DFT results

compound, system, theory, remark, "E(-1/-2) − Ev, m-HfO2 [eV]"
O vacancy near the interface of the (001) face of monoclinic HfO2 on amorphous SiO2, "distance to interface 1 = 0.6 Å, in a-SiO2, nearest neighbors 1 × Hf, 1 × Si", HISS, one site in one model; one charge is only metastable; the same calculation in HSE06 missed its lab check, 6.90